First-principles data

Task: estimate the hybrid DFT (HSE06) result for Th3AsN3 (R3m).
Answer: complexity factor of the holes in HSE06 1.2, hole mass in HSE06, in the lightest direction 0.46 mₑ, hole mass in HSE06, in the heaviest direction 2.56 mₑ, least vertical distance from the holes' band to the next, near its edge, in HSE06 0.22 eV, assured complexity factor of the holes in HSE06 1.2 and assured density-of-states mass of the holes in HSE06 0.72 mₑ

Task: estimate the hybrid DFT (HSE06) result for half-Heusler NbRuSb (F-43m, no. 216).
Answer: complexity factor of the holes in HSE06 5.1, hole mass in HSE06, in the lightest direction 0.69 mₑ, hole mass in HSE06, in the heaviest direction 0.69 mₑ, least vertical distance from the holes' band to the next, near its edge, in HSE06 0.02 eV, assured complexity factor of the holes in HSE06 5.1 and assured density-of-states mass of the holes in HSE06 2.03 mₑ

Q: What does hybrid DFT (HSE06) give for tetragonal Be1 Cd1 P4 Si2 (I-4, no. 82)?
A: The complexity factor of the holes in HSE06 is 1.5, the hole mass in HSE06, in the lightest direction is 0.52 mₑ, the hole mass in HSE06, in the heaviest direction is 0.52 mₑ, the least vertical distance from the holes' band to the next, near its edge, in HSE06 is 0.05 eV, the assured complexity factor of the holes in HSE06 is 1.5 and the assured density-of-states mass of the holes in HSE06 is 0.68 mₑ.

Q: What does hybrid DFT (HSE06) give for stannite-type Ag2ZnSnS4?
A: The complexity factor of the holes in HSE06 is 1.9, the hole mass in HSE06, in the lightest direction is 0.82 mₑ, the hole mass in HSE06, in the heaviest direction is 1.00 mₑ, the least vertical distance from the holes' band to the next, near its edge, in HSE06 is 0.02 eV, the assured complexity factor of the holes in HSE06 is 1.9 and the assured density-of-states mass of the holes in HSE06 is 1.43 mₑ.